Q: What does HSE give for the Oᵢ-Oᵢ complex in A-type La₂O₃ (charge -1, spin 1/2, about C1 symmetry, nucleus: La with 8 O at 2.34 to 2.87 Å, 2.71 Å from the atom with the most spin) (remark: this charge is never the stable one; the isotropic part lacks core polarization)?
A: The isotropic ¹³⁹La hyperfine coupling a is -20.3 MHz and the axial ¹³⁹La hyperfine coupling b (A∥ = a + 2b) is 2.02 MHz.